## a-In–Ga–Zn–O with cation ratio In:Ga:Zn = 2:1:2, O atom (bonded to 1 Ga and 3 Zn at 1.91 to 2.06 Å), defect-free, melt-quenched sample 5
r2SCAN with semicore states results
remark: such values missed their lab check; a learned potential made the glass; the sign means little, as η is near 1
C_Q(¹⁷O): 3.14 MHz

## non-crystalline In-Ga oxide of metal composition In:Ga = 3:1, O atom (bonded to 4 In; 3.04 Å from the defect) at an O vacancy with one H 3.6 Å away (charge -1; as H on metal; the missing O was bonded to 3 In and 1 Ga; the metals nearest to the vacant site are Ga at 1.3 Å, In at 1.7 Å, In at 2.6 Å, In at 2.6 Å and In at 3.7 Å)
HSE06 on r2SCAN geometries results
remark: such values missed their lab check; a learned potential made the glass; metals trap two of the electrons, and in HSE06 such forms are almost never as stable as charge +1
C_Q(¹⁷O): 2.22 MHz

## non-crystalline In-Ga oxide of metal composition In:Ga = 2:1, O atom (neighbours In at 2.14 Å (which has 6 O), In at 2.16 Å (5 O), In at 2.17 Å (6 O), In at 2.27 Å (5 O); 2.53 Å from the defect) at an O vacancy holding two H (charge 0; as two H on metals; the missing O was bonded to 1 In and 2 Ga; nearest metals Ga at 2.0 Å, Ga at 2.1 Å, In at 2.4 Å, In at 2.9 Å and Ga at 3.6 Å)
LAK on r2SCAN geometries results
remark: such values missed their lab check; a learned potential made the glass
C_Q(¹⁷O): 2.31 MHz
asymmetry parameter of the nuclear quadrupole interaction: 0.50

## amorphous In-Zn oxide (In:Zn = 1:1), O atom (bonded to 1 In and 3 Zn; 3.22 Å from the defect) at an O vacancy (charge 0; the missing O was bonded to 2 In and 2 Zn; nearest metals Zn at 1.7 Å, In at 1.8 Å, In at 2.1 Å, Zn at 2.3 Å and Zn at 3.0 Å)
HSE06 on r2SCAN geometries results
remark: such values missed their lab check; a learned potential made the glass
C_Q(¹⁷O): 2.64 MHz

## a-In–Ga–Zn–O with cation ratio In:Ga:Zn = 3:2:1, O atom (bonded to 1 In, 1 Ga and 1 Zn; 3.45 Å from the defect) at an O vacancy holding two H (charge +2; as one H on metal and a hydroxyl; the missing O was bonded to 2 In and 2 Ga; nearest metals Ga at 1.7 Å, In at 2.3 Å, In at 2.4 Å, Ga at 2.6 Å and In at 3.5 Å)
LAK on r2SCAN geometries results
remark: such values missed their lab check; a learned potential made the glass
C_Q(¹⁷O): 4.20 MHz

## non-crystalline In-Ga oxide of metal composition In:Ga = 1:5, O atom (bonded to 1 In and 2 Ga; 3.76 Å from the defect) at an O vacancy (charge +2; the missing O was bonded to 3 Ga; nearest metals Ga at 2.1 Å, Ga at 2.3 Å, Ga at 2.7 Å, Ga at 2.7 Å and Ga at 3.8 Å)
LAK on r2SCAN geometries results
remark: such values missed their lab check; a learned potential made the glass; the sign means little, as η is near 1
C_Q(¹⁷O): -3.29 MHz

## amorphous Ga-Zn oxide (Ga:Zn = 5:1), O atom (bonded to 2 Ga and 1 Zn; 3.43 Å from the defect) at an O vacancy with one H 2.4 Å away (charge -1; as H on metal; the missing O was bonded to 2 Ga and 1 Zn; the metals nearest to the vacant site are Ga at 1.5 Å, Zn at 1.7 Å, Ga at 2.1 Å, Ga at 2.6 Å and Ga at 2.9 Å)
r2SCAN results
remark: such values missed their lab check; a learned potential made the glass; metals trap two of the electrons
C_Q(¹⁷O): -5.26 MHz
asymmetry parameter of the nuclear quadrupole interaction: 0.79

## non-crystalline In-Zn oxide of metal composition In:Zn = 2:1, O atom (bonded to 3 In; 3.97 Å from the defect) at an O vacancy holding one H (charge +1; as H on metal; the missing O was bonded to 3 In; nearest metals In at 1.7 Å, In at 2.0 Å, In at 3.3 Å, Zn at 3.5 Å and In at 3.6 Å)
r2SCAN results
remark: such values missed their lab check; a learned potential made the glass; includes a lasting rearrangement of the glass
C_Q(¹⁷O): 5.07 MHz
asymmetry parameter of the nuclear quadrupole interaction: 0.36

## non-crystalline In-Ga oxide of metal composition In:Ga = 1:2, O atom (bonded to 1 In and 2 Ga; 3.38 Å from the defect) at interstitial H (charge -1; as H on metal; nearest metals In at 1.8 Å, In at 1.9 Å, Ga at 2.6 Å, Ga at 3.0 Å and Ga at 3.1 Å)
HSE06 on r2SCAN geometries results
remark: such values missed their lab check; a learned potential made the glass; usually not the lowest form at this charge; includes a lasting rearrangement of the glass
C_Q(¹⁷O): 5.15 MHz

## non-crystalline Ga-Zn oxide of metal composition Ga:Zn = 1:1, O atom (bonded to 2 Ga and 1 Zn; 3.05 Å from the defect) at an O vacancy holding one H (charge +1; as H on metal; the missing O was bonded to 3 Ga; nearest metals Ga at 1.9 Å, Ga at 2.4 Å, Ga at 2.8 Å, Zn at 2.9 Å and Zn at 3.4 Å)
LAK on r2SCAN geometries results
remark: such values missed their lab check; a learned potential made the glass
C_Q(¹⁷O): 5.57 MHz

## amorphous In-Ga-Zn oxide (In:Ga:Zn = 4:1:1), O atom (bonded to 2 In and 1 Ga; 3.98 Å from the defect) at an O vacancy holding one H (charge +1; as H on metal; the missing O was bonded to 4 In; nearest metals In at 2.1 Å, In at 2.2 Å, In at 2.3 Å, In at 2.8 Å and In at 3.8 Å)
LAK on r2SCAN geometries results
remark: such values missed their lab check; a learned potential made the glass
C_Q(¹⁷O): 5.03 MHz

## a-In–Ga–Zn–O with cation ratio In:Ga:Zn = 1:4:1, O atom (bonded to 1 In and 2 Ga; 1.81 Å from the defect) at interstitial H (charge -1; as a hydroxyl; nearest metals Zn at 2.4 Å, Ga at 2.5 Å, Zn at 2.6 Å, Ga at 2.6 Å and In at 3.1 Å)
LAK on r2SCAN geometries results
remark: such values missed their lab check; a learned potential made the glass; metals trap two of the electrons, and in HSE06 such forms are almost never as stable as charge +1; includes a lasting rearrangement of the glass
C_Q(¹⁷O): -3.42 MHz

## amorphous In-Ga oxide (In:Ga = 1:1), O atom (bonded to 1 In and 2 Ga at 1.87 to 2.14 Å), defect-free, quenched sample 7
r2SCAN with semicore states results
remark: such values missed their lab check; a learned potential made the glass
C_Q(¹⁷O): 3.73 MHz

## amorphous Ga-Zn oxide (Ga:Zn = 2:1), O atom (bonded to 2 Ga and 1 Zn; 3.67 Å from the defect) at an O vacancy (charge +2; the missing O was bonded to 2 Ga and 1 Zn; nearest metals Zn at 1.8 Å, Ga at 2.1 Å, Ga at 2.6 Å, Zn at 3.0 Å and Ga at 3.3 Å)
LAK on r2SCAN geometries results
remark: such values missed their lab check; a learned potential made the glass
C_Q(¹⁷O): 2.07 MHz

## amorphous In-Ga-Zn oxide (In:Ga:Zn = 10:1:1), O atom (bonded to 3 In at 2.09 to 2.21 Å) (the higher in coupling of 2 such), defect-free, quenched sample 5
LAK on r2SCAN geometries results
remark: such values missed their lab check; a learned potential made the glass
C_Q(¹⁷O): 4.43 MHz

## non-crystalline In₂O₃, O atom (of a hydroxyl; neighbours In at 2.21 Å (which has 5 O), In at 2.30 Å (5 O), In at 2.37 Å (6 O); H at 0.988 Å; 0.99 Å from the defect) at interstitial H (charge -1; as a hydroxyl; nearest metals In at 2.3 Å, In at 2.6 Å, In at 2.7 Å, In at 2.9 Å and In at 3.0 Å)
HSE06 on r2SCAN geometries results
remark: such values missed their lab check; a learned potential made the glass; metals trap two of the electrons, and in HSE06 such forms are almost never as stable as charge +1; includes a lasting rearrangement of the glass
C_Q(¹⁷O): -6.09 MHz
asymmetry parameter of the nuclear quadrupole interaction: 0.41